formula & method & minimum bond length from adsorbed-species hafnium to surface nitrogen [Å] & shortest bond from adsorbate Hf to surface Hf [Å] & minimum bond length from adsorbed-species carbon to surface hafnium [Å] & minimum bond length from adsorbed-species hydrogen to surface hafnium [Å] & minimum bond length from adsorbed-species oxygen to surface hafnium [Å] & longest Hf–C bond in the adsorbed species [Å] \\
\hline
Hf(CH3O)(MeCp)2(CH3) adsorbed on Hf/N-terminated HfN(100) & rev-vdW-DF2 & 2.25 & 3.19 & 2.38 & 2.32 & 2.14 & 2.79 \\